First-principles data

compound	symmetry	case	functional	remark	result
lead niobium hafnium oxide Pb₃Nb₂HfO₉	No. 164	-	DFT-HSE06	-	volume per atom 14 Å^3/atom
Cu₄Ge₂HgS₂Se₆Zn	No. 8	ε_biax = +1.5% in the (001) plane	GAM	-	volume per atom 24 Å^3/atom
BiCd₂Cs₄Mg₂Sb₃	No. 42	under an applied pressure of 1.5 GPa	DFT-HSE06	-	volume per atom 35 Å^3/atom
Ni2Se	Cmcm	-	r²SCAN+rVV10	-	density of states N(E) averaged over approximately E_F ± 0.2 eV 1.044 states/eV per atom
gold indium gallium sulfide Au₂InGaS₄	No. 121	-	PET-MAD-S 1.6+D3(BJ) (machine-learned potential)	-	volume per atom 22 Å^3/atom
MnB4	Pnnm	+1% biaxial strain in the (100) plane	DFT-r2SCAN	-	net magnetic moment μ 0.1 μ_B/atom
Mn2Cu3Ge	P63/mmc	-	MS2	not the ground state	density of states N(E) averaged over approximately E_F ± 0.4 eV 0.525 states/eV per atom; electron spin polarization in an energy window around E_F -38.22 %; largest single-site spin moment (m_max) 3.894 μB
strontium indium oxide Sr₃In₂O₆	No. 139	+1.5% equibiaxial strain in (001), other strain components zero	HLE16	-	calculated smallest valence-to-conduction band gap at the same k-point 2.196 eV